adlayer of Cp on Si-terminated hexagonal MoSi2(10-11), 1.78 nm² cell; optB88-vdW//rev-vdW-DF2 (remark: not checked against measurements; lies above a mixture of thinner and denser layers in rev-vdW-DF2); mean formation energy per adsorbate (1.1 per nm², against CH4(g) and H2(g)) 5.54 eV
layer of Al adatoms on the (111) surface of Mo, 1.2 nm² cell; optB88-vdW//rev-vdW-DF2 (remark: not checked against measurements; at best metastable in rev-vdW-DF2); mean formation energy per adsorbate (17.5 per nm², against Al(s)) -0.76 eV
layer of O adatoms on the (10-11) surface of Ru, 0.93 nm² cell; r2SCAN+rVV10//rev-vdW-DF2 (remark: the surface itself rearranges; at best metastable in rev-vdW-DF2; a forced packing, past saturation; may be far too high, as forms that rebuild the surface were set aside); mean formation energy per adsorbate (17.3 per nm², against O2(g)) -1.86 eV
adlayer of hfac on Ir(211), 1.82 nm² cell, hfac: hexafluoroacetylacetonate; r2SCAN+rVV10//rev-vdW-DF2 (remark: not checked against measurements; a forced packing, past saturation); mean formation energy per adsorbate (3.3 per nm², against H2O(g), CH4(g), HF(g) and H2(g)) 9.28 eV; mean formation energy per adsorbate (3.8 per nm², against H2O(g), CH4(g), HF(g) and H2(g)) 10.04 eV